Simulation summary

Task: estimate the r²SCAN result for the orthorhombic ZrTiCo (102) surface [Pnma] (without spin polarization).
Answer: γ_surf 2.1 J m⁻²

Task: estimate the r²SCAN result for the monoclinic Ag2GeS3 (010) surface [Cc].
Answer: γ_surf 0.4 J m⁻²

Task: estimate the r²SCAN result for the monoclinic Li3Zn3ScTi5O16 (001) surface [P21] (remark: may be polar).
Answer: γ_surf 1.4 J m⁻²

Task: estimate the revTPSS result for orthorhombic Ta2NiRh5 [Pbam].
Answer: total magnetic moment per atom 0.0 Bohr magnetons per atom

Q: What does r2SCAN+U give for ZnCo2O4 [Fd-3m]?
A: The density is 6.25 g cm⁻³ and the energy relative to competing phases is -47 meV/atom.

Task: estimate the r2SCAN+U result for Sr10Fe10O29 [Pmmm] (remark: the magnetic order is undecided).
Answer: highest magnetic moment on any atom 3.64 μ_B, magnetization 0.14 T, unsigned degree of spin polarisation at E_F 56 % and ferromagnetic stabilization energy relative to the lowest competing magnetic order -2 meV per magnetic atom
Experiment gives SrFeO2.9 (alloy, perovskite) an ordered moment of 2.3 μB (for Fe, 4 K, average over Fe3+ and Fe4+, oxygen-deficient).

Task: estimate the r²SCAN result for the CuInSnS4 thiospinel (101) surface [Imma].
Answer: γ_surf 0.5 J m⁻²

Task: estimate the r2SCAN+DMFT at 600 K with no U on the anions, paramagnetic, from the conductivity under 0.5 eV result for tetragonal Sc4TiN5 [I4/m] (double counting: following, bands: r2scan, kelvin: 600, wavelength: 5000).
Answer: plasma energy ħω_p from σ_1(ω) below 0.5 eV in dynamical mean-field theory 4.17 eV

Q: What does r2SCAN+rVV10 give for monoclinic Tl2Nb3Cl9 [C2/m]?
A: The density is 4.78 g cm⁻³, the energy relative to competing phases is -29 meV/atom and the cohesion energy is 4.15 eV/atom.

Task: estimate the r²SCAN result for Mn3Sn2 [Pnma].
Answer: mean atomic volume 19 Å^3/atom

Task: estimate the r2SCAN, averaged at 300 K, over all directions result for MgAl2GeN4 [Pmn21].
Answer: mean hole effective mass m_h* 1.17 m0

Task: estimate the strained cells' stresses (r2SCAN+rVV10) result for CdI2-type GeI2 [P-3m1].
Answer: longitudinal elastic constant c_l (input to AMSET) 32 GPa

Q: What does r2SCAN+rVV10 give for rock salt BaSe [Fm-3m]?
A: The bulk modulus is 41 GPa.
Experiment gives BaSe (Fm-3m) a bulk modulus of 36 GPa (rock-salt).

Task: estimate the r²SCAN result for hexagonal GdRu3B2 [P6/mmm].
Answer: highest magnetic moment on any atom 7.12 μ_B, magnetization 0.96 T, unsigned degree of spin polarisation at E_F 18 % and ferromagnetic stabilization energy relative to the lowest competing magnetic order 35 meV per magnetic atom

Task: estimate the r²SCAN result for NiGe [P213].
Answer: total magnetic moment per atom 0.0 Bohr magnetons per atom

Q: What does r²SCAN give for orthorhombic CaAu2 [Imma]?
A: The total magnetic moment per atom is 0.0 Bohr magnetons per atom.

Q: What does r²SCAN give for tetragonal MgCdSi2As4 [I-4]?
A: The bulk modulus is 67 GPa.

Q: What does Boltzmann equation in r2SCAN+rVV10 give for rhombohedral ordered Mg0.8Zn0.2S [R3m]?
A: The proportion of κ_L due to wave-like phonon tunnelling at 300 K (Boltzmann equation, r2SCAN) is 1.38 %, the anisotropy factor κ_lat(max)/κ_lat(min) at T = 300 K from the BTE with the r2SCAN meta-GGA is 1.91, the lattice thermal conductivity along the least conductive direction at 300 K (BTE, r2SCAN) is 10.64 W m⁻¹ K⁻¹, the mean phonon Γ/ω at 300 K (r2SCAN BTE) is 0.92 %, the lattice thermal conductivity (κ_xx + κ_yy + κ_zz)/3 at 300 K (r2SCAN, BTE) is 17.08 W m⁻¹ K⁻¹ and the r²SCAN+rVV10 κ_l,avg at T = 300 K and grain size d = 20 nm is 5.21 W m⁻¹ K⁻¹.

Task: estimate the r2SCAN+D4, from the optical spectrum result for monoclinic TiTeSe [C2/m].
Answer: plasma frequency of the Drude term 1.77 eV

Q: What does Boltzmann equation in r2SCAN, with Sn's mass set to 65.4 give for orthorhombic Mg2SnS4 [Pnma] (temperature: 300, mass of: Sn, mass: 65.4)?
A: The wave-like tunneling fraction of the lattice thermal conductivity at 300 K from the Boltzmann transport equation in r2SCAN with the mass of one element altered is 11.37 %, the Γ_4ph/Γ_total of heat-carrying phonons at 300 K (r2SCAN, BTE, mass of one element changed) is 7.6 %, the phonon mean free path at 50% cumulative lattice thermal conductivity at 300 K (BTE, r2SCAN, one element's mass changed) is 28.9 nm, the κ_ph,a (300 K, r2SCAN BTE, modified mass for one atomic species) is 2.04 W m⁻¹ K⁻¹, the κ_L along b at 300 K (r2SCAN, phonon BTE, modified mass for one element) is 3.10 W m⁻¹ K⁻¹ and the κ_L along c at 300 K (r2SCAN BTE, mass of one atomic species changed) is 3.81 W m⁻¹ K⁻¹.

Task: estimate the linear response in r2SCAN result for rock salt ScSe.
Answer: electron-phonon coupling constant λ (r2SCAN) 1.46

Q: What does r²SCAN give for the (010) surface of La2Ni2Cd3 [Cmmm] (no spin)?
A: The work function Φ is 3.5 eV.

Q: What does r²SCAN give for orthorhombic YCo3Ni2 [Cmmm]?
A: The bulk modulus is 150 GPa.

Task: estimate the r2SCAN+rVV10 result for monoclinic AgMgGaSe3 [Cm] (remark: without LO-TO splitting).
Answer: highest Γ-point phonon frequency 308 1/cm